Simulation summary

[HSE06 hybrid DFT] HgZnBe₂Te₄ [Pc]: n-type Fermi surface complexity factor Nv*K* from HSE06 = 1.9, smallest principal electron effective mass (HSE06) = 0.29 m0, HSE06 electron effective mass along the heaviest direction = 0.63 m0, minimum vertical separation between the two lowest conduction bands near the CBM (HSE06) = 0.04 eV, assured electron complexity factor (HSE06) = 1.1, assured electron DOS mass mde calculated with the HSE06 hybrid functional = 0.46 m0
[HSE06 hybrid DFT] GaAlGe₂Si₄Te₂ [R3m]: n-type Fermi surface complexity factor Nv*K* from HSE06 = 13.1, smallest principal electron effective mass (HSE06) = 0.29 m0, HSE06 electron effective mass along the heaviest direction = 8.65 m0, minimum vertical separation between the two lowest conduction bands near the CBM (HSE06) = 0.05 eV, assured electron complexity factor (HSE06) = 13.1, assured electron DOS mass mde calculated with the HSE06 hybrid functional = 2.37 m0
[HSE06 hybrid DFT] InGe₃Te [P6₃mc]: n-type Fermi surface complexity factor Nv*K* from HSE06 = 1.5, smallest principal electron effective mass (HSE06) = 0.07 m0, HSE06 electron effective mass along the heaviest direction = 1.16 m0, minimum vertical separation between the two lowest conduction bands near the CBM (HSE06) = 0.00 eV, assured electron complexity factor (HSE06) = 1.5, assured electron DOS mass mde calculated with the HSE06 hybrid functional = 0.13 m0
[HSE06 hybrid DFT] In2SeS2 [R-3m]: n-type Fermi surface complexity factor Nv*K* from HSE06 = 3.2, smallest principal electron effective mass (HSE06) = 0.24 m0, HSE06 electron effective mass along the heaviest direction = 0.33 m0, minimum vertical separation between the two lowest conduction bands near the CBM (HSE06) = 2.96 eV, assured electron complexity factor (HSE06) = 3.2, assured electron DOS mass mde calculated with the HSE06 hybrid functional = 0.57 m0
[HSE06 hybrid DFT] chalcopyrite ZnSnN₂ [I4̄2d]: n-type Fermi surface complexity factor Nv*K* from HSE06 = 0.9, smallest principal electron effective mass (HSE06) = 0.12 m0, HSE06 electron effective mass along the heaviest direction = 0.12 m0, minimum vertical separation between the two lowest conduction bands near the CBM (HSE06) = 2.68 eV, assured electron complexity factor (HSE06) = 0.9, assured electron DOS mass mde calculated with the HSE06 hybrid functional = 0.11 m0
[HSE06 hybrid DFT] ZnGeF6 [R-3]: n-type Fermi surface complexity factor Nv*K* from HSE06 = 1, smallest principal electron effective mass (HSE06) = 0.50 m0, HSE06 electron effective mass along the heaviest direction = 0.57 m0, assured electron complexity factor (HSE06) = 1, assured electron DOS mass mde calculated with the HSE06 hybrid functional = 0.53 m0
[HSE06 hybrid DFT] GaBF₄ [I4̄2m]: n-type Fermi surface complexity factor Nv*K* from HSE06 = 4, smallest principal electron effective mass (HSE06) = 0.88 m0, HSE06 electron effective mass along the heaviest direction = 0.89 m0, minimum vertical separation between the two lowest conduction bands near the CBM (HSE06) = 1.24 eV, assured electron complexity factor (HSE06) = 4, assured electron DOS mass mde calculated with the HSE06 hybrid functional = 2.24 m0
[HSE06 hybrid DFT] Pb₇Bi₄Se₁₃ [C2/m]: n-type Fermi surface complexity factor Nv*K* from HSE06 = 1.8, smallest principal electron effective mass (HSE06) = 0.09 m0, HSE06 electron effective mass along the heaviest direction = 5.21 m0, minimum vertical separation between the two lowest conduction bands near the CBM (HSE06) = 0.16 eV, assured electron complexity factor (HSE06) = 1.8, assured electron DOS mass mde calculated with the HSE06 hybrid functional = 0.24 m0
[HSE06 hybrid DFT] chalcopyrite CdSiAs₂: n-type Fermi surface complexity factor Nv*K* from HSE06 = 0.9, smallest principal electron effective mass (HSE06) = 0.08 m0, HSE06 electron effective mass along the heaviest direction = 0.10 m0, minimum vertical separation between the two lowest conduction bands near the CBM (HSE06) = 0.22 eV, assured electron complexity factor (HSE06) = 0.9, assured electron DOS mass mde calculated with the HSE06 hybrid functional = 0.09 m0